Calculated properties

When ErNiSb (F-43m) is measured, a = 6.247 Å (half-Heusler, MgAgAs type). half-Heusler ErNiSb in #216 was studied in PBEsol, where its theoretical density equals 9.427 g/cm³, its mean nearest-neighbor separation equals 2.709 Å, its a-axis lattice constant equals 6.257 Å and its average Er-site bond length (4 nearest neighbors) equals 2.709 Å.